Formula  Space group  Case  Functional  Average electron effective mass [m0]
ZrTi3O8  Cmmm  +4.5% shear strain between [100] and [010]  RPBE  1.04
CaSrTi2O6  Amm2, No. 38  -  r2SCAN+D3(BJ)-ATM  0.67
Si3CO8  C2, No. 5  -  PBE+D3  0.65
MgHgS2  R3m  -  r2SCAN  0.14